Simulation summary

SiGe (F-43m) with a substitutional indium concentration of 1.5×10²¹ cm⁻³ (6.25% of the germanium sublattice), ordered alloy, periodic dopants (q = 0, site sym. -43m), undoped r2SCAN cell | r2SCAN meta-GGA (remark: not checked against measurements) | mean nearest-neighbour distance of indium 2.519 Å | In off-centering distance 0.00 Å | average first-nearest-neighbor (1NN) distance at the host site prior to substitution 2.402 Å